Computed values

Calculations on a vertical heterostructure of one SnS2 monolayer on one polar α-In2Se3-type Al2Se3 monolayer (1×1 on 1×1 supercell, polar layer strained to match, on reversing its polarization from pointing away from SnS2 to pointing toward it) with r2SCAN+rVV10 (remark: not checked against measurements; rough, as the gap is nearly or fully closed) yield a ΔE of -0.22 meV/Å², a change in the electrostatic potential step ΔV (vacuum above minus vacuum below) of 3.492 V, a change in valence band offset (SnS2 VBM minus polar-layer VBM) of -1.492 eV, a Δ[E_CBM(SnS2) − E_CBM(polar layer)] of -1.503 eV and a change in the site-averaged electrostatic potential difference (SnS2 minus polar layer) of 1.507 V.
Calculations on single-layer GaSe stacked on polar single-layer CuBiP2Se6 ((√3×√3)R30° on (1×1) supercells, strain on the polar layer, polarization reversed from away from GaSe to toward GaSe) with HSE06-D3(BJ) on r2SCAN+rVV10 geometries (remark: not checked against measurements; probably too large, from the D3 term) yield a ΔE of -1.54 meV/Å².
Calculations on a vertical heterostructure of one SnSe2 monolayer on one polar α-In2Se3-type Ga2Se3 monolayer (1×1 on 1×1 supercell, polar layer strained to match, on reversing its polarization from pointing away from SnSe2 to pointing toward it) with optB86b-vdW (remark: not checked against measurements; rough, as the gap is nearly or fully closed; sensitive to the choice of valence shells) yield a ΔE of 1.06 meV/Å².